DFT results

ωB97M-V//ωB97X-D3(BJ) predicts that the gas-phase formation of Ti(NH2)2I2 and HI from Ti(NH2)I3 and NH3 by protonolysis has an Eckart transmission coefficient for the highest-energy transition state at 100 °C of 1.1, an Eckart transmission coefficient for the highest-energy transition state at 200 °C of 1.1, an Eckart transmission coefficient for the highest-energy transition state at 300 °C of 1.1 and an Eckart transmission coefficient for the highest-energy transition state at 400 °C of 1.
ωB97M-V//ωB97X-D3(BJ) predicts that the gas-phase silylation Cu(acac)2 + SiH2Cl2 → Cu(SiHCl2)(acac) + Hacac (Hacac: acetylacetone (enol), acac: acetylacetonate) has an Eckart transmission coefficient for the highest-energy transition state at 100 °C of 3.4, an Eckart transmission coefficient for the highest-energy transition state at 200 °C of 2.1, an Eckart transmission coefficient for the highest-energy transition state at 300 °C of 1.7 and an Eckart transmission coefficient for the highest-energy transition state at 400 °C of 1.4.